Simulation summary

With harmonic transition-state theory on RPBE//rev-vdW-DF2, we obtain for the surface reaction CH3OH(ads) → CH3(ads) + OH(ads) on CO-covered Rh(111) (9.9 CO per nm²) (in-plane cell area 1.01 nm²) (remark: the barrier may be too high, as the path starts above the reactants' lowest state; the reactant is unbound in this method, so this means little) a log10(kf/s⁻¹) at 200 °C of -10.4, a log10(kf/s⁻¹) at 300 °C of -6.3 and a log10(kf/s⁻¹) at 400 °C of -3.3.
Calculations on the reaction MoO((CH3)3CN)* → Mo((CH3)3CN)* + O* on Mo(110) with harmonic transition-state theory on rev-vdW-DF2 (remark: this method missed its lab check on barriers; a ligand is bound by another atom than usual; the saddle has no imaginary mode on a rigid slab; the barrier may be too low, as DFT didn't follow the whole path; an earlier saddle may be higher) yield a log10(kf/s⁻¹) at 200 °C of 8.2, a log10(kf/s⁻¹) at 300 °C of 9.1 and a log10(kf/s⁻¹) at 400 °C of 9.8.
Calculations on the reaction cyclo[C(CH2CH3)(O)CHCHCHCHCH]* → cyclo[C(CH2CH3)(O)CHCCHCHCH]* + H* on Ru(0001) with harmonic transition-state theory on optB88-vdW//rev-vdW-DF2 (remark: the same calculation in rev-vdW-DF2 missed its lab check on barriers) yield a log10(kf/s⁻¹) at 200 °C of 5.2, a log10(kf/s⁻¹) at 300 °C of 6.6, a log10(kf/s⁻¹) at 400 °C of 7.6 and a log10 of the reverse rate constant in s⁻¹ at 300 °C, per site at unit coverages of 8.6.
Calculations on the elementary step Al(CH3CH(CH2)CH3)3Cl* → Al(CH3CH(CH2)CH3)2Cl* + CH3CH(CH2)CH3* over the Al–Ni-terminated (110) surface of NiAl with harmonic transition-state theory on r²SCAN+rVV10//rev-vdW-DF2 (remark: the same calculation in rev-vdW-DF2 missed its lab check on barriers; only an estimate, as no saddle converged) yield a log10(kf/s⁻¹) at 200 °C of 9.2, a log10(kf/s⁻¹) at 300 °C of 9.8, a log10(kf/s⁻¹) at 400 °C of 10.2 and a log10 of the reverse rate constant in s⁻¹ at 300 °C, per site at unit coverages of 2.8.